| Compound | Case | Theory | Remark | Result |
|---|---|---|---|---|
| amorphous In-Ga-Zn oxide (In:Ga:Zn = 1:4:1) | O atom (neighbours Ga at 1.91 Å (which has 5 O), Ga at 1.97 Å (5 O), In at 2.12 Å (6 O)), defect-free, quenched sample 8, 1 eV broadening, energy scale calibrated to ZnO's measured peak | r2SCAN with a full core hole | not checked against measurements; a learned potential made the glass | O K-edge XANES peak height (absolute cross section, peak 1 of 4) 1.35 Mb; X-ray absorption cross-section σ at the 2nd of 4 O K-edge peaks 0.61 Mb; O K-edge NEXAFS cross section at the 3rd of 4 maxima 0.61 Mb; oxygen K-edge X-ray absorption cross section at peak 4 of 4 0.45 Mb |
| a-InGaZnO$_4$ at a low density of 5.24 g/cm³ | O atom (neighbours Ga at 1.86 Å (which has 4 O), Ga at 2.02 Å (5 O), In at 2.24 Å (6 O), In at 2.37 Å (5 O); 3.37 Å from the defect) at an O vacancy (charge 0; the missing O was bonded to 2 Ga and 1 Zn; nearest metals Zn at 1.5 Å, Ga at 1.5 Å, Ga at 2.6 Å, In at 3.3 Å and In at 3.8 Å), 1 eV smearing, energy calibration from the experimental ZnO peak position | LAK with a full core hole on r2SCAN geometries | not checked against measurements; a learned potential made the glass; includes a lasting rearrangement of the glass | O K-edge XANES peak height (absolute cross section, peak 1 of 3) 0.97 Mb; X-ray absorption cross-section σ at the 2nd of 3 O K-edge peaks 0.73 Mb; O K-edge NEXAFS cross section at the 3rd of 3 maxima 0.78 Mb |